Q: What does r2SCAN give for O6 Sc1 Si2 (No. 15)?
A: The formation energy is -3.1 eV per atom.

Q: What does r2SCAN+rVV10 give for La2 Rh1 Se6 Zn1 (No. 2)?
A: The formation energy is -1.4 eV per atom.

Task: estimate the r2SCAN result for zavaritskite (BiOF) (No. 129).
Answer: formation energy -1.9 eV per atom

Task: estimate the r2SCAN result for Ca3SiSe5 (P-1).
Answer: formation energy -1.6 eV per atom

Q: What does r2SCAN give for Bi1 Ir1 O6 Pt1 Rh1 (No. 66)?
A: The formation energy is -0.9 eV per atom.

Q: What does r2SCAN give for Mn23 Re6 (No. 42)?
A: The formation energy is 0.0 eV per atom.

Q: What does r2SCAN+U give for Cu2 Fe1 O7 Rh3 (No. 2)?
A: The formation energy is -1.0 eV per atom.

Q: What does r2SCAN+rVV10 give for CuNi4Se5 (Cmcm)?
A: The formation energy is -0.3 eV per atom.

Task: estimate the r2SCAN+rVV10 result for InSiPS2 (P21/m).
Answer: formation energy -0.4 eV per atom

Q: What does r2SCAN+U give for Cr2 O5 W1 (No. 15)?
A: The formation energy is -2.2 eV per atom.

Q: What does r2SCAN+rVV10 give for Mg3 Ni1 Sb1 (No. 129)?
A: The formation energy is -0.2 eV per atom.

Task: estimate the PBEsol result for Ga2 La3 O24 Sr5 V6 (No. 8).
Answer: formation energy -2.8 eV per atom